gallium aluminum arsenide Ga7AlAs8 [No. 216], Cd_Al, an ordered alloy
functional: HSE06
nearest-neighbor Cd-As distance (charge state 0): 2.56 Å
distance of the Cd atom from the lattice site, charge 0: 0.02 Å
nearest-neighbor Cd-As distance (charge state -1): 2.57 Å
distance of the Cd atom from the lattice site, charge -1: 0.02 Å